DFT results

Y2CoNi3As4 (space group P-4m2) was studied in r2SCAN, where its electric field gradient (EFG) V<sub>zz</sub> at yttrium nuclei equals 0.71 ×10²¹ V/m², its Y-site field-gradient asymmetry parameter equals 0.65, its electric field gradient (EFG) V<sub>zz</sub> at cobalt nuclei equals -5.12 ×10²¹ V/m², its Co-site field-gradient asymmetry parameter equals 0.00, its Co quadrupolar coupling magnitude equals 52.0 MHz and its highest ν<sub>NQR</sub>(Co) equals 11.1 MHz.
Mn<sub>3</sub>Ti<sub>3</sub>Sb<sub>2</sub>O<sub>16</sub> (space group P1) was studied in r2SCAN+U, where its avg. Bader vol. (Mn) equals 7.6 Å3, its avg. Bader vol. (Ti) equals 6.9 Å3, its avg. Bader vol. (Sb) equals 9.1 Å3 and its avg. Bader vol. (O) equals 13.7 Å3.
dipotassium hexachlororhenate (space group P4/mnc) was studied in r2SCAN+rVV10, where its electron effective mass m* equals 1.90 mₑ.
Within r2SCAN, intermetallic Ag<sub>4</sub>Al (space group I4/m) is found to have an interband contribution to ε<sub>2</sub> at 3 eV of 6.8 and an interband contribution to ε<sub>2</sub> at 5 eV of 3.5.